Computed values

| Formula | Symmetry | Functional | Result |
|---|---|---|---|
| FeSbS | P2$_{1}$/c, No. 14 | strained cells' levels (r²SCAN, without spin-orbit coupling) | electron DP constant 2.0 eV |
| NaCaMnO$_{4}$ | Cmcm, No. 63 | r²SCAN+U | volume 13.6 Å^3/atom |
| Ni$_{6}$Zn$_{5}$Al | P2/m, No. 10 | r2SCAN meta-GGA | net magnetic moment μ 0.00 μB/atom |
| Zn$_{3}$Se$_{2}$S | Cc, No. 9 | AMSET without the carriers' screening of phonons (r²SCAN's bands fitted to HSE06's, with spin-orbit coupling) | μ$_{p}$ at 900 K from AMSET 8 cm²/(V s); maximum p-type power factor at 900 K from AMSET 14.2 μW/(cm K²); thermoelectric power from AMSET for 10¹⁹ holes/cm³ at 900 K 484 μV K⁻¹; maximum p-type thermoelectric figure of merit at 900 K (assumed κ$_{L}$) 0.75; μ$_{h}$ (AMSET, 900 K, second-best axis) 7 cm²/(V s); polar optical phonon scattering rate of holes in the pure crystal at 900 K 245.1 per ps |